Calculated properties

When (1,3-cyclohexadiene)(p-cymene)ruthenium adsorbed on amorphous SiO2 with 4.1 OH per nm² (1.45 nm² cell) is calculated with HSE06-D3(BJ)//r²SCAN+rVV10 (remark: not checked against measurements; one patch of a glass that a learned potential made; the slab has a lower form), the molecular E_ads, negative for exothermic adsorption is -1.37 eV.